Simulation summary

At the RPA@r2SCAN level, Fe3RuSi4 [Im-3m] shows an energy of mixing from FeSi and RuSi in the Pm-3m structure of 36.78 meV/atom.